Calculated properties

Formula	Symmetry	Case	Theory	Remark	Result
tilasite (CaMg(AsO4)F)	-	As vacancy (V_As)	r2SCAN with HSE06 band edges	-	number of unpaired electrons in the +3 charge state 2
triclinic C10H12N4O2SZn	P-1	-	r2SCAN+rVV10 shifted to the HSE06 gap	-	Abbe no. 7.2
Ca2Pd3Au4	Fmmm	197Au Mössbauer spectrum	r²SCAN	-	QS(Au) -1.97 mm/s; EFG tensor eigenvalue V_zz for Au -17.8 ×10²¹ V/m²; asymmetry parameter η of the Au EFG tensor 0.53
HfGeTe	P4/nmm	holes	HSE06 + spin-orbit coupling	-	Seebeck coefficient S at T = 300 K and doping concentration 1e+18 cm⁻³ -2 uV/K; Seebeck coefficient S at T = 300 K and doping concentration 1e+19 cm⁻³ -2 uV/K; Seebeck coefficient S at T = 300 K and doping concentration 1e+21 cm⁻³ -7 uV/K
Nb2P4O15	P21	Mo on Nb's site, site 2a at 0.22 0.98 0.9, in the growth that favours it most	r2SCAN with HSE06 band edges	Its formation energy is below zero at every Fermi level, so either the crystal takes up this defect in bulk, or a competing phase that would limit it isn't listed	defect formation energy E^f for a mid-gap Fermi level -0.26 eV
monoclinic B3AsO6	C2	-	r²SCAN	-	vibrational entropy at 50 K 10 J/(mol K)
cubic NaEuRhH6	F-43m	-	r2SCAN+U	-	Curie temperature 1.9 K; T_ord (mean field) 2.5 K; θ_CW 2.5 K; magnon bandwidth 0.27 meV; spin-wave stiffness 0.75 meV Å²; exchange stiffness parameter 0.02 pJ/m
hexagonal Hf3Ti2Pt3	P6_3/mcm	-	r²SCAN	-	EFG tensor eigenvalue V_zz for Pt 12.4 ×10²¹ V/m²; asymmetry parameter η of the Pt EFG tensor 0.35
monoclinic Sc4OsCl4	C2/c	electrons	r2SCAN + spin-orbit coupling	The undoped crystal's own electrons and holes change the coefficient by 10 μV/K or more up to 10¹⁹ per cm³ at 600 K and up to 10²⁰ at 900 K, and the second set's often at heavier doping and lower temperature too. Those values, of which some even have their sign reversed, hang on the gap, and on giving electrons and holes the same relaxation time. r2SCAN usually makes a gap too narrow. HSE06 gives these bands a gap of 1.30 eV; The electrons are so heavy that they may hop rather than move in bands, which the calculation assumes	Seebeck coefficient S at T = 600 K and doping concentration 1e+18 cm⁻³ -156 uV/K
Ca2TaPt3Si4	P-4m2	-	r²SCAN	-	EFG tensor eigenvalue V_zz for Ta 3.94 ×10²¹ V/m²
Ca5IrAu2	Pbam	197Au Mössbauer spectrum	r²SCAN	-	QS(Au) 0.71 mm/s; EFG tensor eigenvalue V_zz for Au 6.10 ×10²¹ V/m²; asymmetry parameter η of the Au EFG tensor 0.77
a-Ti0.9Si0.1O2/1L WSe2 interface	-	-	r2SCAN with hybrid band edges	a learned potential made the glass; this method failed its lab check	conduction band discontinuity (Ti0.9Si0.1O2 minus WSe2) -0.214 eV